Calculated properties

formula  space group  method  remark  SrZnBiF–SrZnAsF mixing energy (P4/nmm endmembers as reference) [meV/atom]
Sr₂Zn₂BiAsF₂  Imma  DFT (PBEsol)  doubtful: the cell and its end members may not have kept one structure  17.74